DFT results

| formula | symmetry | theory | remark | net magnetic moment [μB per atom] |
|---|---|---|---|---|
| La7NdBi7IO32 | P1 | DFT (r2SCAN) | 4f moments left out | 0.00 |
| Co₁₀As₃ | P6₃/mmc | DFT (r2SCAN) | - | 1.35 |